Simulation summary

| Crystal | Symmetry | Functional | Remark | Result |
|---|---|---|---|---|
| Cu$_{2}$LaMgGe$_{2}$ | P$\bar{3}$m1, No. 164 | SevenNet-l3i5 (machine-learned potential) | - | elastic tensor component C$_{44}$ 30.41 GPa; Poisson's ratio (Voigt–Reuss–Hill average) 0.337; speed of sound (longitudinal, polycrystalline) 4.281 km s⁻¹; aggregate shear-wave velocity V$_{S}$ 2.123 km s⁻¹; elastic Debye temperature θ$_{D}$ 268.1 K |
| Cu$_{3}$Nb$_{4}$ | P6/mmm, No. 191 | PET-MAD-S 1.6 (machine-learned potential) | - | elastic tensor component C$_{44}$ 56.34 GPa; Poisson's ratio (Voigt–Reuss–Hill average) 0.326; speed of sound (longitudinal, polycrystalline) 5.454 km s⁻¹; aggregate shear-wave velocity V$_{S}$ 2.772 km s⁻¹; elastic Debye temperature θ$_{D}$ 372.5 K |
| PbNi$_{2}$Ta | Fm$\bar{3}$m, No. 225 | DFT-LDA | - | elastic tensor component C$_{44}$ 67.60 GPa; Poisson's ratio (Voigt–Reuss–Hill average) 0.414 |
| CuPd$_{2}$Y$_{3}$ | P4/mmm, No. 123 | PET-OMat-S (machine-learned potential) | - | elastic tensor component C$_{44}$ 30.05 GPa; Poisson's ratio (Voigt–Reuss–Hill average) 0.344; speed of sound (longitudinal, polycrystalline) 4.071 km s⁻¹; aggregate shear-wave velocity V$_{S}$ 1.988 km s⁻¹; elastic Debye temperature θ$_{D}$ 239.1 K |
| chalcopyrite MgSnAs2 | I-42d | PET-OMAD-S (machine-learned potential) | - | elastic tensor component C$_{44}$ 28.58 GPa; frequency of the highest optical mode at Γ in the computed cell 280.5 cm⁻¹; Poisson's ratio (Voigt–Reuss–Hill average) 0.316; speed of sound (longitudinal, polycrystalline) 4.154 km s⁻¹; aggregate shear-wave velocity V$_{S}$ 2.153 km s⁻¹; elastic Debye temperature θ$_{D}$ 237.5 K |
| Sc$_{4}$CdP$_{4}$S | R3m, No. 160 | PET-OMAD-S (machine-learned potential) | - | elastic tensor component C$_{44}$ 6.04 GPa; Poisson's ratio (Voigt–Reuss–Hill average) 0.454; speed of sound (longitudinal, polycrystalline) 5.187 km s⁻¹; aggregate shear-wave velocity V$_{S}$ 1.511 km s⁻¹; elastic Debye temperature θ$_{D}$ 175.0 K |
| TaVC | R3m, No. 160 | SevenNet-l3i5 (machine-learned potential) | doubtful: the cell is unstable against strain in DFT | elastic tensor component C$_{44}$ 47.06 GPa; Poisson's ratio (Voigt–Reuss–Hill average) 0.370; speed of sound (longitudinal, polycrystalline) 5.296 km s⁻¹; aggregate shear-wave velocity V$_{S}$ 2.404 km s⁻¹; elastic Debye temperature θ$_{D}$ 346.1 K |
| PtAu2Cu9 | P-3m1 | EAM (force field) | - | elastic tensor component C$_{44}$ 27.06 GPa; Poisson's ratio (Voigt–Reuss–Hill average) 0.356; speed of sound (longitudinal, polycrystalline) 3.346 km s⁻¹; aggregate shear-wave velocity V$_{S}$ 1.584 km s⁻¹; elastic Debye temperature θ$_{D}$ 227.8 K |
| Zn$_{3}$Au$_{2}$Ni | P4/mmm, No. 123 | SevenNet-0 (machine-learned potential) | doubtful: it relaxed to a cell whose proportions differ from the given one's by over 8% | elastic tensor component C$_{44}$ 4.20 GPa; Poisson's ratio (Voigt–Reuss–Hill average) 0.475; speed of sound (longitudinal, polycrystalline) 3.272 km s⁻¹; aggregate shear-wave velocity V$_{S}$ 0.715 km s⁻¹; elastic Debye temperature θ$_{D}$ 98.99 K |
| ordered KSn$_{0.5}$Ge$_{0.5}$Br$_{3}$ | R3, No. 146 | r²SCAN | - | elastic tensor component C$_{44}$ 4.41 GPa; Poisson's ratio (Voigt–Reuss–Hill average) 0.307; speed of sound (longitudinal, polycrystalline) 1.672 km s⁻¹; aggregate shear-wave velocity V$_{S}$ 0.882 km s⁻¹; elastic Debye temperature θ$_{D}$ 87.36 K |
| SrAl2H2 | P-3m1 | PET-OMAD-S (machine-learned potential) | - | elastic tensor component C$_{44}$ 39.96 GPa; Poisson's ratio (Voigt–Reuss–Hill average) 0.177; speed of sound (longitudinal, polycrystalline) 5.441 km s⁻¹; aggregate shear-wave velocity V$_{S}$ 3.409 km s⁻¹; elastic Debye temperature θ$_{D}$ 443.9 K |
| B$_{7}$NP$_{6}$ | R3, No. 146 | PET-OMat-S+D3(BJ) (machine-learned potential) | - | elastic tensor component C$_{44}$ 161.8 GPa; Poisson's ratio (Voigt–Reuss–Hill average) 0.130; hardness (Vickers, empirical estimate) 26.23 GPa; speed of sound (longitudinal, polycrystalline) 11.46 km s⁻¹; aggregate shear-wave velocity V$_{S}$ 7.479 km s⁻¹; elastic Debye temperature θ$_{D}$ 1114 K |
| TiPbF$_{6}$ | Fm$\bar{3}$m, No. 225 | HSEsol | - | elastic tensor component C$_{44}$ 5.58 GPa; Poisson's ratio (Voigt–Reuss–Hill average) 0.354 |
| InScS$_{2}$ | R3m, No. 160 | GGA-PBEsol | - | elastic tensor component C$_{44}$ 23.17 GPa; Poisson's ratio (Voigt–Reuss–Hill average) 0.264; speed of sound (longitudinal, polycrystalline) 4.601 km s⁻¹; aggregate shear-wave velocity V$_{S}$ 2.607 km s⁻¹; elastic Debye temperature θ$_{D}$ 310.2 K |
| CuRuTi$_{2}$ | Fm$\bar{3}$m, No. 225 | HSE | - | elastic tensor component C$_{44}$ 79.90 GPa; Poisson's ratio (Voigt–Reuss–Hill average) 0.363 |
| Ga$_{2}$MgTe$_{4}$ | I$\bar{4}$, No. 82 | SevenNet-0 (machine-learned potential) | - | elastic tensor component C$_{44}$ 14.90 GPa; Poisson's ratio (Voigt–Reuss–Hill average) 0.298; speed of sound (longitudinal, polycrystalline) 2.713 km s⁻¹; aggregate shear-wave velocity V$_{S}$ 1.456 km s⁻¹; elastic Debye temperature θ$_{D}$ 150.7 K |